crystal & system & theory & remark & result \\
\hline
aqueous-phase scission of the indium–phosphorus bond in In(OH)2(H2O)-PH2 (a molecular model for InP) by the OH⁻ ion & 1 further explicit water, etchant at 1 mol/L, hydrolysis & r2SCAN-D4/SMD//B3LYP-D4 & this method missed its lab check; includes the metal's uptake of water; the metal may hold too few waters; with so few waters the separated reactants lie too high, so the etchant seems too reactive & Gibbs energy change ΔG for forming the prereaction complex from the separated reactants at 25 °C -58.8 kJ mol⁻¹; G(TS1) − G(separated reactants) for In–P scission at 25 °C 45.1 kJ mol⁻¹; free energy of the intermediate referenced to the isolated reactants, bond broken with no new group other than water on the metal, T = 25 °C 34.6 kJ mol⁻¹; ΔG of TS2 vs. separated reactants (H transfer, 25 °C) 29.7 kJ mol⁻¹; ΔG(separated reactants → product complex) at 25 °C -24.8 kJ mol⁻¹ \\
HF-mediated scission, with H3O⁺ present, of the Ge-Ge σ bond in Ge(GeH3)2(OH)-GeH3 in water (cluster model of germanium) & 3 further explicit waters, etchant at 1 mol/L, its parts already together, associative path & ωB97M-V/C-PCM//B3LYP-D4 & this method missed its lab check & Gibbs energy change ΔG for forming the prereaction complex from the separated reactants at 25 °C 26.4 kJ mol⁻¹; relative free energy ΔG of the adduct IM1 at 25 °C (separated reactants taken as zero) 13.5 kJ mol⁻¹; Gibbs free energy of TS2 (Ge–Ge bond cleavage) relative to the separated reactants at 25 °C 169.9 kJ mol⁻¹; relative Gibbs energy ΔG of INT2 (bond cleaved, incoming group bound to the central atom, 25 °C, separated reactants as zero) 163.7 kJ mol⁻¹; G(TS3, 2 H transfers) − ΣG(isolated reactants) at 25 °C 162.5 kJ mol⁻¹; ΔG(separated reactants → product complex) at 25 °C 13.0 kJ mol⁻¹ \\